Calculations on CdS2Zn (No. 156) (-3% biaxial strain in the (11-20) plane) with PET-OMAD-S (machine-learned potential) yield a V/N of 21 A^3/atom.
With PET-MAD-S 1.6+D3(BJ) (machine-learned potential), we obtain for AlGaInN3 (No. 156) (-0.75% biaxial strain in the (0001) plane) a V/N of 12 A^3/atom.